First-principles data

HSE run on AgPd3Au2Sn8 [Pm] (remark: doubtful: it includes the strain energy of another functional's geometry) finished: energy relative to the composition-weighted average of Pd₂AuSn₄ and Ag₂AuSn₄ in their R3̄m forms = 7.186 meV atom⁻¹